DFT results

Task: estimate the r2SCAN result for SrRhPt2Ga4 in R-3m.
Answer: gallium 4p occupation number per atom 2.2 and mean energy of the filled gallium 4p states measured from the Fermi level -3.68 eV

Q: What does r2SCAN give for Ba3Ag4Zn2 in C2/m?
A: The barium 5p occupation number per atom is 6.0, the mean energy of the filled barium 5p states measured from the Fermi level is -14.17 eV, the silver 4d occupation number per atom is 9.9, the mean energy of the filled silver 4d states measured from the Fermi level is -5.03 eV, the zinc 3d occupation number per atom is 10 and the mean energy of the filled zinc 3d states measured from the Fermi level is -7.55 eV.

Task: estimate the r2SCAN result for Ni4Rh2Cu3 in C2/m.
Answer: nickel 3d occupation number per atom 8.8, mean energy of the filled nickel 3d states measured from the Fermi level -2.14 eV, rhodium 4d occupation number per atom 8.4, mean energy of the filled rhodium 4d states measured from the Fermi level -2.85 eV, copper 3d occupation number per atom 9.7 and mean energy of the filled copper 3d states measured from the Fermi level -3.01 eV

Task: estimate the r2SCAN result for BaAgAu2 in R-3m.
Answer: barium 5p occupation number per atom 6.0, mean energy of the filled barium 5p states measured from the Fermi level -13.79 eV, silver 4d occupation number per atom 9.9, mean energy of the filled silver 4d states measured from the Fermi level -4.53 eV, gold 5d occupation number per atom 9.8 and mean energy of the filled gold 5d states measured from the Fermi level -4.19 eV

Q: What does r2SCAN give for HfTi2NiPd3As4 in Pm?
A: The hafnium 5d occupation number per atom is 3.0, the mean energy of the filled hafnium 5d states measured from the Fermi level is -3.34 eV, the titanium 3d occupation number per atom is 2.9, the mean energy of the filled titanium 3d states measured from the Fermi level is -2.27 eV, the nickel 3d occupation number per atom is 8.9 and the mean energy of the filled nickel 3d states measured from the Fermi level is -2.19 eV.

Task: estimate the r2SCAN result for SrTiPt in P4/nmm.
Answer: titanium 3d occupation number per atom 3.0, mean energy of the filled titanium 3d states measured from the Fermi level -1.99 eV, platinum 5d occupation number per atom 9.0 and mean energy of the filled platinum 5d states measured from the Fermi level -3.96 eV

Q: What does r²SCAN+rVV10 give for BaYS2 in R-3m?
A: The barium 5p occupation number per atom is 6.0, the mean energy of the filled barium 5p states measured from the Fermi level is -14.33 eV, the yttrium 4d occupation number per atom is 2.0, the sulfur 3p occupation number per atom is 5.0 and the mean energy of the filled sulfur 3p states measured from the Fermi level is -4.64 eV.

Q: What does r2SCAN give for CuBSe2 in C2/m?
A: The copper 3d occupation number per atom is 9.6, the mean energy of the filled copper 3d states measured from the Fermi level is -2.76 eV, the boron 2p occupation number per atom is 2.3, the selenium 4p occupation number per atom is 4.4 and the mean energy of the filled selenium 4p states measured from the Fermi level is -3.62 eV.

Task: estimate the r2SCAN result for NaPa2UO8 in F222.
Answer: protactinium 6d occupation number per atom 1.5, occupied Pa 6d band center relative to the valence band maximum -5.08 eV, protactinium 5f occupation number per atom 1.5, occupied Pa 5f band center relative to the valence band maximum -3.46 eV, uranium 6d occupation number per atom 1.5 and occupied U 6d band center relative to the valence band maximum -5.04 eV

Task: estimate the r2SCAN result for Ba2ScTiS6 in R-3m.
Answer: barium 5p occupation number per atom 6.0, mean energy of the filled barium 5p states measured from the Fermi level -12.46 eV, scandium 3d occupation number per atom 1.8, titanium 3d occupation number per atom 2.6, sulfur 3p occupation number per atom 4.9 and mean energy of the filled sulfur 3p states measured from the Fermi level -2.03 eV

Task: estimate the r²SCAN+rVV10 result for FrTl5I6 in C2/m.
Answer: thallium 6s occupation number per atom 2.0, occupied Tl 6s band center relative to the valence band maximum -4.04 eV, thallium 6p occupation number per atom 0.9, iodine 5p occupation number per atom 5.3 and occupied I 5p band center relative to the valence band maximum -1.39 eV

Task: estimate the r2SCAN result for YFeAl5 in P4/mmm.
Answer: yttrium 4d occupation number per atom 2.7, mean energy of the filled yttrium 4d states measured from the Fermi level -2.51 eV, iron 3d occupation number per atom 7.0, mean energy of the filled iron 3d states measured from the Fermi level -2.10 eV, aluminum 3p occupation number per atom 2.1 and mean energy of the filled aluminum 3p states measured from the Fermi level -3.26 eV

Task: estimate the r2SCAN result for Ti2CrPt2CuAl2 in P-4m2.
Answer: titanium 3d occupation number per atom 2.9, mean energy of the filled titanium 3d states measured from the Fermi level -2.54 eV, chromium 3d occupation number per atom 5.4, mean energy of the filled chromium 3d states measured from the Fermi level -1.21 eV, platinum 5d occupation number per atom 8.9 and mean energy of the filled platinum 5d states measured from the Fermi level -4.75 eV

Q: What does r2SCAN give for Cu6Zn3As4S12 in P1?
A: The copper 3d occupation number per atom is 9.7, the occupied Cu 3d band center relative to the valence band maximum is -2.11 eV, the zinc 3d occupation number per atom is 10, the occupied Zn 3d band center relative to the valence band maximum is -7.63 eV, the arsenic 4s occupation number per atom is 1.8 and the occupied As 4s band center relative to the valence band maximum is -11.36 eV.

Task: estimate the r2SCAN result for Zr4Fe5Al in P4/mmm.
Answer: zirconium 4d occupation number per atom 3.2, mean energy of the filled zirconium 4d states measured from the Fermi level -2.16 eV, iron 3d occupation number per atom 6.9, mean energy of the filled iron 3d states measured from the Fermi level -1.87 eV, aluminum 3p occupation number per atom 2.4 and mean energy of the filled aluminum 3p states measured from the Fermi level -3.63 eV

Q: What does r²SCAN+U give for antifluorite Li6CoO4?
A: The cobalt 3d occupation number per atom is 7.2, the occupied Co 3d band center relative to the valence band maximum is -2.75 eV, the oxygen 2p occupation number per atom is 5.4 and the occupied O 2p band center relative to the valence band maximum is -2.67 eV.

Q: What does r2SCAN give for TiTa3In2C2 in P3m1?
A: The indium 5p occupation number per atom is 2.3, the mean energy of the filled indium 5p states measured from the Fermi level is -3.69 eV, the carbon 2p occupation number per atom is 3.3 and the mean energy of the filled carbon 2p states measured from the Fermi level is -4.92 eV.

Task: estimate the r²SCAN+rVV10 result for C12H12CdN10O2 in P21/c.
Answer: cadmium 4d occupation number per atom 10, occupied Cd 4d band center relative to the valence band maximum -5.92 eV, carbon 2p occupation number per atom 2.8, occupied C 2p band center relative to the valence band maximum -4.69 eV, oxygen 2p occupation number per atom 5.1 and occupied O 2p band center relative to the valence band maximum -3.44 eV

Task: estimate the r2SCAN result for Cs2Ge4O7 in P-3m1.
Answer: cesium 5p occupation number per atom 5.9, occupied Cs 5p band center relative to the valence band maximum -7.43 eV, germanium 4s occupation number per atom 1.0, occupied Ge 4s band center relative to the valence band maximum -5.47 eV, germanium 4p occupation number per atom 1.2 and occupied Ge 4p band center relative to the valence band maximum -3.80 eV

Task: estimate the r2SCAN result for CaRh2GaSi in P4/nmm.
Answer: rhodium 4d occupation number per atom 8.5, mean energy of the filled rhodium 4d states measured from the Fermi level -2.98 eV, gallium 4s occupation number per atom 1.2, mean energy of the filled gallium 4s states measured from the Fermi level -6.88 eV, gallium 4p occupation number per atom 2.2 and mean energy of the filled gallium 4p states measured from the Fermi level -3.44 eV

Q: What does r2SCAN give for β-KSiH3 in Pnma?
A: The potassium 3p occupation number per atom is 6.0, the occupied K 3p band center relative to the valence band maximum is -13.88 eV, the silicon 3p occupation number per atom is 2.9, the occupied Si 3p band center relative to the valence band maximum is -2.58 eV, the hydrogen 1s occupation number per atom is 1.2 and the occupied H 1s band center relative to the valence band maximum is -4.65 eV.

Q: What does r²SCAN+rVV10 give for KSnCl3 (potassium trichlorostannate) in Pnma?
A: The potassium 3p occupation number per atom is 6.0, the occupied K 3p band center relative to the valence band maximum is -12.32 eV, the tin 5s occupation number per atom is 1.9, the occupied Sn 5s band center relative to the valence band maximum is -4.34 eV, the tin 5p occupation number per atom is 1.5 and the chlorine 3p occupation number per atom is 5.5.

Task: estimate the r²SCAN+U+rVV10 result for (NH4)2FeF5·H2O in Pbcn.
Answer: nitrogen 2p occupation number per atom 4.2, occupied N 2p band center relative to the valence band maximum -6.07 eV, hydrogen 1s occupation number per atom 0.4, occupied H 1s band center relative to the valence band maximum -6.25 eV, iron 3d occupation number per atom 5.5 and occupied Fe 3d band center relative to the valence band maximum -4.99 eV

Task: estimate the r2SCAN result for YAl6Si18O2N30 in P1.
Answer: oxygen 2p occupation number per atom 5.1, occupied O 2p band center relative to the valence band maximum -5.69 eV, nitrogen 2p occupation number per atom 4.6 and occupied N 2p band center relative to the valence band maximum -3.60 eV